Within DFT (r2SCAN), trigonal CuRu₃Al₂ (P3̄m1, No. 164) (remark: without LO-TO splitting) is found to have a top zone-centre optical mode of 350 cm^-1.
NbTa2CN2 (P-6m2) was studied in DFT (r2SCAN), where its DOS near EF (about ±0.2 eV) equals 0.390 states/eV per atom, its G_VRH equals 216.8 GPa, its E_Hill equals 533.0 GPa, its elastic modulus C11 equals 608.1 GPa, its elastic modulus C12 equals 201.4 GPa and its elastic modulus C13 equals 127.9 GPa.
cubic Ir₃Si (Pm3̄m, No. 221) (at the lattice parameters of Ni₃Si) was studied in revPBE (remark: doubtful), where its average vF equals 4.078 10⁵ m/s.
Within DFT (r2SCAN), TiW2Al (P4/mmm) is found to have an orientationally averaged ρλ figure of merit of 10.18 10⁻¹⁶ Ω m², a product of resistivity and electron mean free path in the ab plane of 15.79 10⁻¹⁶ Ω m², a ρ0λ along c of 5.955 10⁻¹⁶ Ω m², a Poisson's ratio (Voigt–Reuss–Hill average) of 0.297, an isotropic aggregate VP of 5.136 km/s and an aggregate shear-wave velocity VS of 2.761 km/s.
Within DFT-PBEsol, rhombohedral magnesium germanium nitride (MgGeN₂) (R3m, No. 160) (+2.4% equibiaxial strain in (0001)) is found to have a G_VRH of 65.95 GPa, an E_Hill of 166.5 GPa, an elastic modulus C11 of 216.4 GPa, an elastic modulus C12 of 73.60 GPa, an elastic modulus C13 of 50.19 GPa and an elastic modulus C33 of 270.0 GPa.
MgZnO2 (P-6m2) (-3% biaxial strain in the (0001) plane) was studied in PBEsol+U, where its hole effective mass (harmonic mean over directions) equals 1.087 m_e, its strain energy per atom equals 18.22 meV per atom and its mean in-plane stress (negative in compression) equals -9.492 GPa.
Within WC, trigonal NbWCN (P3m1, No. 156) is found to have a DOS near EF (about ±0.2 eV) of 0.248 states/eV per atom and an average vF of 3.917 10⁵ m/s.
Within SevenNet-l3i5 (machine-learned potential), rhombohedral zinc silicon nitride (ZnSiN₂) (R3̄m, No. 166) (+1.5% uniaxial strain parallel to [11̄00]) is found to have a strain energy per atom of 1.378 meV per atom and a uniaxial stress σ (positive in tension) of 4.568 GPa.
Within DFT-PBEsol, orthorhombic Ru₂CuAl (Pmm2, No. 25) is found to have a DOS near EF (about ±0.2 eV) of 0.927 states/eV per atom, an average vF of 2.830 10⁵ m/s, a G_VRH of 80.06 GPa, an E_Hill of 215.1 GPa, an unscreened plasma energy averaged over polarisation directions of 4.884 eV and an orientationally averaged ρλ figure of merit of 8.329 10⁻¹⁶ Ω m².
Within LAK, C15 CaPd2 (Fd-3m) is found to have a computed electronic band gap of 0.00 eV.
Within DFT-PBE, rhombohedral In₂NP (R3m, No. 160) is found to have a DOS near EF (about ±0.2 eV) of 0.124 states/eV per atom.
Within DFT-PBE, antifluorite potassium telluride (+2% equibiaxial strain in (001)) is found to have an electron effective mass of 0.29 m_e.